Calculated properties

We ran HISS on a freestanding sheet of CuS2C2O6F6 [P-1, No. 2] (thickness of 2 layers) and found that its theoretical Eg is 5.19 eV. When C40 TaSi2 [P6422, No. 181] is calculated with r2SCAN, the theoretical Eg is 0.00 eV. In experiments on it, the band gap is 0 eV (a metal, no gap). When Cs2SiF2Br2Cl2 [Fmmm, No. 69] is calculated with PBEsol, the theoretical Eg is 3.66 eV. We ran LDA on the (11-20) facet of Ni2Sn [P63/mmc, No. 194] (film 8.5 angstroms in thickness) and found that its theoretical Eg is 0.00 eV. When the (110) facet of TiTaNbRh [F-43m, No. 216] (film 8.9 angstroms in thickness) is calculated with r2SCAN, the theoretical Eg is 0.00 eV. We ran HISS on the (110) surface of YbPb [P4/mmm] (5.0 Å film) and found that its theoretical Eg is 0.00 eV. When Ba2Au3 [R-3m, No. 166] is calculated with WC, the theoretical Eg is 0.00 eV. When the (101) facet of Y5NiAu4 [P4/mmm, No. 123] (film 3.4 angstroms in thickness) is calculated with HISS, the theoretical Eg is 0.00 eV.